Calculated properties

Q: What does HSE06 give for the P$_{\mathrm{In}}$-Be$_{\mathrm{In}}$ associate in ZB InP?
A: The binding energy (Be$_{\mathrm{In}}$[−] + P$_{\mathrm{In}}$[2+] -> (Be$_{\mathrm{In}}$–P$_{\mathrm{In}}$)[+], energy cost of separating the pair) is 0.49 eV, the binding energy (Be$_{\mathrm{In}}$[−] + P$_{\mathrm{In}}$[+] -> (Be$_{\mathrm{In}}$–P$_{\mathrm{In}}$)[0], energy cost of separating the pair) is 0.34 eV and the binding energy (Be$_{\mathrm{In}}$[−] + P$_{\mathrm{In}}$[0] -> (Be$_{\mathrm{In}}$–P$_{\mathrm{In}}$)[−], energy cost of separating the pair) is 0.17 eV.